Simulation summary

rev-vdW-DF2 run on α-cristobalite SiO2(101) with 4.9 single silanols per nm², band of the O-H stretch of hydrogen-bonded OH bonded to Si (mixed with the O-H stretch of weakly hydrogen-bonded OH bonded to Hf and Si; one mode per cell) at the reacting site after the step O-HfCl3* + Me2NNH2 → O-HfCl2(NHNMe2)* + HCl (earlier: HfCl4 binds at O-H and loses Cl as HCl), 1.6 nm² cell (remark: not checked against measurements; the product may have lower forms) finished: infrared intensity per cell for polarization perpendicular to the surface = 180 km/mol
DFT-PBEsol run on (0001) surface of β-Si3N4 bearing 6.0 NH2 and 6.0 NH per square nanometer, band of the antisymmetric N-H stretch of NH2 bonded to Hf (the lower in wavenumber of 2 such; one mode per cell) at the reacting site after the step N-H* + N-Hf(NH2)3* → (N)2Hf(NH2)2* + NH3 (earlier: HfCl4 binds at N-H and loses Cl as HCl, then NH3 replaces the grafted group's Cl with NH2, releasing HCl (three times)), supercell cross-section 1.5 nm² (remark: not checked against measurements; the product may have lower forms; rough, from few k-points) finished: infrared band strength per cell, summed over the two in-plane axes = 0.7 km/mol
rev-vdW-DF2 run on H-covered Ge(001)-2×1, with its top layer of Si, band of the antisymmetric stretch of H bonded to two Si (one mode per cell) at the reacting site after the step H* + H* → H2(g) (with both atoms from the first of two neighbouring top atoms that aren't dimerised (SiH-H and SiH-H); each site atom also has an outer H), supercell cross-section 2.6 nm² (remark: not checked against measurements; the product may have lower forms) finished: infrared intensity per cell for polarization perpendicular to the surface = 1.0 km/mol
DFT-PBEsol run on Si(111), with one OH on each top Si atom, band of the O-H stretch of weakly hydrogen-bonded OH bonded to Si (one mode per cell) at the reacting site after the step O-H* + MoO2Cl2 → O-MoO2Cl* + HCl, 1.2 nm² cell (remark: not checked against measurements; an idealized termination; the product may have lower forms; rough, from few k-points) finished: infrared band strength per cell, summed over the two in-plane axes = 420 km/mol
rev-vdW-DF2 run on hydroxylated m-HfO2(-111) with 2.3 terminal and 2.3 bridging OH groups per nm², band of the symmetric Hf-O stretch of OH bonded to two Hf (one mode per cell) at the reacting site after the step O-H* + MoOCl4 → O-MoOCl3* + HCl, supercell cross-section 1.3 nm² (remark: not checked against measurements; other bonds also changed, which the equation doesn't show; the product may have lower forms; less sure, as it couples to atoms that were held) finished: infrared intensity per cell for polarization perpendicular to the surface = 2.7 km/mol
DFT-PBEsol run on a-InGaZnO4 terminated by OH at an areal density of 6.9 nm⁻², band of the C-C stretch of CH3 bonded to C (mixed with the skeletal bend at SiH2 bonded to N and O; bend of OH bonded to Ga and In; the 4th highest in wavenumber of 4 such; one mode per cell) at the reacting site before the step O-SiH2(NHtBu)* + H2O → O-SiH2(OH)* + tBuNH2 (earlier: SiH2(NHtBu)2 binds at O-H and loses NHtBu as tBuNH2), supercell cross-section 1.2 nm² (remark: not checked against measurements; one small patch, and a learned potential made the glass) finished: infrared intensity per cell for polarization perpendicular to the surface = 1.6 km/mol
r2SCAN+rVV10 run on clean Ru(0001), band of the skeletal bend at CH bonded to two C and Ru (mixed with the skeletal bend at Ru bonded to five C and three Ru; bend of CH bonded to two C and Ru; the highest in wavenumber of 3 such; 2 modes per cell) at the reacting site after the step RuCp2 → Ru(C5H5)* + C5H5*, supercell cross-section 1.0 nm² (remark: not checked against measurements; the product may have lower forms) finished: infrared intensity per cell for polarization perpendicular to the surface = 0.1 km/mol
DFT-PBEsol run on hydroxylated (-111) surface of monoclinic ZrO2 with 4.5 bridging OH groups per nm², band of the Hf-O stretch of O bonded to Hf and two Zr (one mode per cell) at the reacting site after the step O-H* + HfCl4 → O-HfCl3* + HCl, supercell cross-section 1.3 nm² (remark: not checked against measurements; the product may have lower forms; rough, from few k-points) finished: infrared band strength per cell, summed over the two in-plane axes = 220 km/mol
DFT-PBEsol run on hydroxyl-covered (0001) face of alpha-Al2O3 with 15.3 bridged OH groups/nm², band of the antisymmetric C-H stretch of CH3 bonded to C (mixed with the antisymmetric C-H stretch of CH2 bonded to C and Zn; 2 modes per cell) at the reacting site after the step O-SiMe3* + ZnEt2 → O-ZnEt* + SiMe3Et (earlier: SiMe3(NMe2) binds at O-H and loses NMe2 as HNMe2), supercell cross-section 1.4 nm² (remark: not checked against measurements; another conformer than in r2SCAN+rVV10; the product may have lower forms; rough, from few k-points) finished: infrared band strength per cell, summed over the two in-plane axes = 9.4 km/mol
DFT-PBEsol run on clean Ir(111), band of the rock of CH3 bonded to C (the 3rd highest in wavenumber of 3 such; 4 modes per cell) at the reacting site after the step ZnEt2 → ZnEt* + Et*, supercell cross-section 1.0 nm² (remark: not checked against measurements; the product may have lower forms) finished: infrared intensity per cell for polarization perpendicular to the surface = 1.8 km/mol